the gas-phase ligand exchange CuI + Si2H6 → CuH + SiH3SiH2I / ωB97X-D3(BJ) / interatomic distance R(Cu-H) of the newly created bond in the first product: 1.49 Å / MBO(Cu–H) for the new bond in the first product: 1.02 / Cu Hirshfeld charge (first product): 0.20 e / new Si–I bond length in the second product: 2.43 Å / MBO(Si–I) for the new bond in the second product: 1.12 / Hirshfeld charge of the reaction-site Si atom in the second product: 0.19 e
homogeneous gas reaction in which CuCl and AlH(CH$_3$)$_2$ swap ligands to yield CuH and Al(CH$_3$)$_2$Cl / ωB97X-D3(BJ) / interatomic distance R(Cu-H) of the newly created bond in the first product: 1.49 Å / MBO(Cu–H) for the new bond in the first product: 1.02 / Cu Hirshfeld charge (first product): 0.20 e / new Al–Cl bond length in the second product: 2.11 Å / MBO(Al–Cl) for the new bond in the second product: 1.14 / Hirshfeld charge at the Al center of the second product: 0.58 e
gaseous CuH(acac)⁻, singlet, anion of: (acetylacetonato)hydridocopper / ωB97X-D3(BJ) / distance from central Cu to ligand H: 1.536 Å / shortest centre–ligand Cu–O bond distance: 2.009 Å / longest centre–ligand distance r$_{max}$(Cu–O): 2.325 Å / smallest H–Cu–O bond angle: 121 degrees / maximum H–Cu–O valence angle: 155 degrees / O–Cu–O interatomic angle: 84 degrees
gaseous CuH⁻, doublet, anion of: copper monohydride / ωB97X-D3(BJ) / Cu–H interatomic distance: 1.574 Å
gaseous CuH(vtms), name: hydrido(vinyltrimethylsilane)copper / ωB97X-D3(BJ) / distance from central Cu to ligand H: 1.531 Å / shortest centre–ligand Cu–C bond distance: 2.101 Å / longest centre–ligand distance r$_{max}$(Cu–C): 2.126 Å / H-Cu-vtms angle: 179 degrees
the gas-phase ligand exchange Cu(acac)2 + AlH3 → CuH(acac) + AlH2(acac), acac: acetylacetonate / ωB97X-D3(BJ) / interatomic distance R(Cu-H) of the newly created bond in the first product: 1.50 Å / MBO(Cu–H) for the new bond in the first product: 0.94 / Cu Hirshfeld charge (first product): 0.52 e / new Al–O bond length in the second product: 1.84 Å / MBO(Al–O) for the new bond in the second product: 1.38 / Hirshfeld charge at the Al center of the second product: 0.41 e